alpha-Al2O3 [R-3c, no. 167], C substitutional on Al adjacent to a Ga substitutional on Al, charge +3, spin 1, about C1 symmetry, nucleus: C with 3 O at 1.29 to 1.30 Å, part of the defect, 2.85 Å from the atom with the most spin by HSE06 => A(¹³C) principal value (smallest in magnitude) -0.39 MHz, ¹³C hyperfine principal value A2 (intermediate in magnitude) -0.85 MHz, principal ¹³C hyperfine coupling constant of largest magnitude 1.01 MHz, core polarisation term of the ¹³C isotropic HFCC -0.12 MHz
SiO2 (amorphous, surface OH: 4.1 nm⁻²), band of the bend of OH bonded to Hf and Si (one mode per cell) at the reacting site after the step O-H* + O-Hf(OMe)3* → (O)2Hf(OMe)2* + MeOH (earlier: Hf(OMe)4 monomer binds at O-H and loses OMe as MeOH), 1.5 nm² cell by r2SCAN+rVV10 (remark: such values missed their lab check in r2SCAN+rVV10; one small patch, and a learned potential made the glass; the product may have lower forms) => vibrational frequency in the harmonic approximation 1071 cm^-1
monoclinic HfO2 [P21/c], C on O's site next to Nb on Hf's site, charge +2, spin 1/2, on the O site with 3 Hf at a mean 2.08 Å, about C1 symmetry by HSE06 => net spin magnetization summed over all C sites 0.64 electrons, net spin magnetization summed over all Hf sites 0.03 electrons, net spin magnetization summed over all Nb sites 0.08 electrons, net spin magnetization summed over all O sites 0.25 electrons
clean Ge(111) 2×2 surface with Ge adatoms, reaction AlCl3(g) → AlCl2* + Cl* (dissociative adsorption; AlCl2 goes to the Ge rest atom and Cl to the Ge adatom) at an adatom and the nearest rest atom (bare Ge and bare Ge), 1.66 nm² cell by RPBE//r2SCAN+rVV10 (remark: r2SCAN+rVV10 missed its lab check on barriers; the saddle may be that of another motion) => surface reaction barrier from the adsorbed reactant, E_act 0.69 eV, transition-state energy relative to the separated reactants -0.02 eV, reverse activation barrier Ea(rev) 0.01 eV
Rh(EtCp)(cod) adsorbed on Rh(111) precovered with 10.2 H per nm², 1.57 nm² cell, cod: 1,5-cyclooctadiene by rev-vdW-DF2 => shortest C-Rh distance (adsorbate C, surface Rh) 2.28 Å, longest intra-adsorbate C-C bond length 1.54 Å, d_max(Rh-C) within the adsorbate 2.39 Å
gaseous pyrazine by G0W0@ωB97X-D3(BJ)//ωB97X-D3(BJ) (remark: not checked against measurements) => binding energy of occupied level 11 counted down from the HOMO, degenerate levels counted once 21.5 eV, binding energy of occupied level 12 counted down from the HOMO, degenerate levels counted once 21.5 eV, binding energy of occupied level 13 counted down from the HOMO, degenerate levels counted once 24.9 eV, binding energy of occupied level 14 counted down from the HOMO, degenerate levels counted once 28.3 eV, binding energy of occupied level 15 counted down from the HOMO, degenerate levels counted once 30.3 eV
an extra La atom in amorphous Zr2Al2O7, charge +3, mean over cells by r²SCAN (remark: a learned potential made the glass) => q_Bader(La) at the migration saddle 2.13 e, total spin moment at the transition state (TS) of the hop 0.0 Bohr magnetons, distance between La and the closest neighboring atom in the activated state of migration 2.27 Å, host strain energy at the saddle point of the hop 9.43 eV
(0001) face of bare ruthenium, ordered monolayer of the carboxylic acid C19H38O2 (R-COOH → RCOO* + ½ H2, R = octadecyl), 5.29 molecules per nm², 1 per cell by rev-vdW-DF2 (remark: this kind of calculation missed its lab check; such changes were mostly too negative) => ΔWF upon coating -1.82 eV